First-principles data

| Crystal | Space group | Case | Method | Remark | Result | experiment |
|---|---|---|---|---|---|---|
| In3GaAlN5 | R3m | - | PET-MAD-S 1.6 (machine-learned potential) | without LO-TO splitting | highest Γ-point phonon frequency 779 cm^-1 | - |
| trigonal ScY₂LuO₆ | No. 156 | - | DFT (PBEsol) | - | hole effective mass mh* harmonically averaged over directions 0.916 m₀; Voigt–Reuss–Hill shear modulus 34.76 GPa; E_VRH 97.09 GPa; C11 259.9 GPa; C12 161.4 GPa | - |
| tetragonal W₅Mo₄ | No. 139 | at a pressure of 5 GPa | DFT (PBEsol) | without LO-TO splitting | highest Γ-point phonon frequency 258 cm^-1 | - |
| rhombohedral TiZrSnSe₆ | No. 146 | - | r2SCAN+rVV10 | - | computed lowest direct bandgap 0.557 eV | - |
| hexagonal AgLaSn | No. 194 | in the MgLaSn lattice | HSE06 hybrid DFT | - | near-Fermi-level density of states (DOS, window half-width ≈ 0.2 eV) 0.260 states/eV per atom | - |
| tetragonal In₂GaP₂As | No. 119 | +3% equibiaxial strain in (001) | r2SCAN meta-GGA | - | computed Eg 0.68 eV | - |
| rhombohedral SrSnO₃ | No. 148 | - | r2SCAN+D3(BJ)-ATM | - | ε(0) 10.2 | SrSnO3 (Pnma): static permittivity = 12 (ceramic) |
| orthorhombic TaC | No. 63 | in the TaB lattice | PET-MAD-S 1.6 (machine-learned potential) | without LO-TO splitting | highest Γ-point phonon frequency 520 cm^-1 | - |
| rhombohedral Lu₂YAlO₆ | No. 148 | - | HSE06 hybrid DFT | - | computed Eg 5.63 eV | - |
| triclinic BaHfSe₃ | No. 2 | - | AM05 | doubtful: the gap is so narrow that the bands may be inverted | hole effective mass mh* harmonically averaged over directions 0.360 m₀ | - |
| orthorhombic Ba₂Pd₃P | No. 25 | - | DFT (PBEsol) | - | near-Fermi-level density of states (DOS, window half-width ≈ 0.2 eV) 0.516 states/eV per atom; Voigt–Reuss–Hill shear modulus 21.01 GPa; E_VRH 57.01 GPa; directionally averaged bare plasma frequency 3.166 eV; orientation-averaged ρλ product 23.65 10⁻¹⁶ Ω m²; Poisson's ratio νH in the Hill approximation 0.356 | - |
| Sn2Ge3Si3 | R3m | - | DFT-LDA | - | volume per atom 23.5 Å³/atom | - |
| Bi4SOSe2Cl4 | Cm | - | optB88-vdW | doubtful: it includes the strain energy of another functional's geometry | enthalpy of mixing ΔH_mix from the P3m1 end members Bi₂SSeCl₂ and Bi₂OSeCl₂ 14.26 meV per atom | - |
| rhombohedral MnHgSe₂ | No. 166 | - | DFT (PBEsol) | - | total magnetic moment per atom 0.66 μ_B/atom | - |
| Na3WO3F3 | R3 | - | PET-OMat-S+D3(BJ) (machine-learned potential) | - | lowest zone-centre optic mode frequency (negative when imaginary) 126.7 cm^-1 | - |
| SrCu4In | F-43m | - | DFT (PBEsol) | - | directionally averaged bare plasma frequency 4.728 eV; orientation-averaged ρλ product 12.82 10⁻¹⁶ Ω m²; Poisson's ratio νH in the Hill approximation 0.327; longitudinal wave velocity of the polycrystalline aggregate 4.180 km s⁻¹; polycrystalline shear wave velocity 2.121 km s⁻¹; Debye characteristic temperature from elastic data 280.2 K | - |
| cubic CsNaTa₂O₆ | No. 225 | - | DFT (PBEsol) | - | Poisson's ratio νH in the Hill approximation 0.243; longitudinal wave velocity of the polycrystalline aggregate 6.850 km s⁻¹; polycrystalline shear wave velocity 3.992 km s⁻¹; Debye characteristic temperature from elastic data 559.5 K | - |
| monoclinic SrAl₂O₄ | No. 5 | +0.75% equibiaxial strain in (010) | r2SCAN meta-GGA | - | lowest zone-centre optic mode frequency (negative when imaginary) 74.80 cm^-1; mean electronic dielectric constant ε∞ 2.747; polarization-averaged long-wavelength refractive index 1.657 | unstrained SrAl2O4 (P21): refractive index = 1.663 (at 589 nm, greatest principal value) |
| monoclinic HfNbSi₂CGe₃ | No. 8 | - | DFT (PBEsol) | without LO-TO splitting | highest Γ-point phonon frequency 626 cm^-1 | - |
| MoP4 | C2/m | - | DFT-LDA | - | near-Fermi-level density of states (DOS, window half-width ≈ 0.2 eV) 0.335 states/eV per atom | - |
| monoclinic Sn₂Si₈GeC | No. 8 | - | DFT (PBEsol) | - | Voigt–Reuss–Hill shear modulus 52.41 GPa; E_VRH 130.8 GPa; frequency of the highest optical mode at Γ in the computed cell 675.0 cm^-1; enthalpy of mixing ΔH_mix from the P3m1 end members SnSi₄C and SnSi₄Ge 12.22 meV per atom; Poisson's ratio νH in the Hill approximation 0.248; Vickers hardness HV from an empirical formula 7.914 GPa | - |
| CdHgBi2As2 | Pm | - | DFT (PBEsol) | - | length of lattice vector a 5.381 Å; lattice constant b 4.068 Å; c-axis lattice parameter 7.091 Å; crystallographic density Dx 9.423 g/cm^3; average distance from each atom to its closest neighbor 2.840 Å; cell angle beta (conventional cell) 90.51 degrees | - |
| InGaAl2AsPSb2 | P1 | - | DFT (PBEsol) | doubtful: the gap is so narrow that the bands may be inverted | electron effective mass 0.06 m₀ | - |
| tetragonal Sc₂RuNi | No. 123 | at a pressure of 5 GPa | r2SCAN meta-GGA | without LO-TO splitting | highest Γ-point phonon frequency 336 cm^-1 | - |